The Sn_{Al} defect (site 4 of 4) in Sc3InAl4N8 [Cm, no. 8] (substituted fraction x = 1/8) was studied in HSE, where its calculated widest DOS gap near the Fermi level EF equals 2.288 eV and its calculated occupied-unoccupied gap equals 0.000 eV.